Computed values

With HSE06, we obtain for Ga2SSe2 [#44] a theoretical smallest direct gap of 2.483 eV.
Calculations on ZnO [#186] (ε_biax = +1% in the (11-20) plane, all other strains zero) with LDA yield a theoretical smallest direct gap of 0.813 eV. Experimentally, unstrained ZnO (wurtzite, P63mc) has a band gap of 3.37 eV (bulk).
With B3PW91, we obtain for Cd6SeTe5 [#115] a theoretical smallest direct gap of 1.787 eV.
With HSE06, we obtain for AgPbBr3 [#6] (ε_biax = +2.4% in the (001) plane, all other strains zero) a theoretical smallest direct gap of 3.361 eV.
With PBEsol, we obtain for RbMgInBr6 [#149] (at the lattice parameters of RbCdInBr6) a theoretical smallest direct gap of 2.809 eV.
With HSE06+D3(BJ), we obtain for ZrSn2S6 [R-3] (on the lattice of ZrSn2Se6) a theoretical smallest direct gap of 1.607 eV.
With HSE06, we obtain for Fr2MgZnI6 [#164] a theoretical smallest direct gap of 3.197 eV.
Calculations on Lu2AlGaW2O12 [P-3] with r2SCAN+D3(BJ)-ATM yield a theoretical smallest direct gap of 3.978 eV.
With WC, we obtain for ordered Rb0.75K0.25I [#65] ((001) biaxial strain, ε = -2%) a theoretical smallest direct gap of 3.990 eV.
With DSH, we obtain for ordered CaAs0.25P2.75 [#1] ((100) biaxial strain, ε = +2%) a theoretical smallest direct gap of 2.061 eV.
With HSE06, we obtain for Ga3AlPSb3 [#8] ((010) biaxial strain, ε = -1%) a theoretical smallest direct gap of 0.761 eV.
With rSCAN, we obtain for ordered Sn0.5Si0.5O2 [#82] a theoretical smallest direct gap of 4.192 eV.
Calculations on HfZr2Se3S3 [#1] with rVV10 yield a theoretical smallest direct gap of 1.172 eV.
Calculations on BeSiAs2 [#33] with HISS yield a theoretical smallest direct gap of 2.073 eV, a reciprocal of the direction-averaged inverse hole effective mass of 0.289 m_e, a Voigt–Reuss–Hill shear modulus of 68.31 GPa, a Hill Young's modulus E_H of 163.2 GPa, a Poisson's ratio from the Hill-averaged bulk and shear moduli of 0.195 and a longitudinal sound velocity v_l (polycrystalline) of 6.584 km/s.
With PBEsol, we obtain for Cs2KInBr4 [P2/m] (at 3 GPa) a theoretical smallest direct gap of 2.742 eV.
With r²SCAN, we obtain for GaAlB2P4 [#38] a theoretical smallest direct gap of 1.006 eV.
With WC, we obtain for MgCdSSe [#25] ((010) biaxial strain, ε = +1.6%) a theoretical smallest direct gap of 1.468 eV.
Calculations on Rb5NaSOTe [#99] with evGW0@r2SCAN yield a theoretical smallest direct gap of 2.467 eV.
With vdW-DF-C09, we obtain for MgZn2Se2Te [#44] a theoretical smallest direct gap of 1.250 eV.
With r2SCAN0, we obtain for Mg2Zn2SeTe3 [P-4m2] (+2.25% shear strain between [100] and [001]) a theoretical smallest direct gap of 3.515 eV, a total energy per atom referenced to zero strain of 1.145 meV per atom and a shearing stress of 0.559 GPa.
With PBE0, we obtain for 3R-MoS2 [R3m] (-1% uniaxial strain along [1-100]) a theoretical smallest direct gap of 3.078 eV.
With GW (G0W0 from r2SCAN), we obtain for YScO3 [P21/m] (on the lattice of LaScO3) a theoretical smallest direct gap of 4.974 eV.
Calculations on LiZnSH [#166] with PBEsol yield a theoretical smallest direct gap of 3.046 eV.
With r²SCAN, we obtain for NaAlGeO4 [#82] (at the lattice parameters of NaGaGeO4) a theoretical smallest direct gap of 4.904 eV.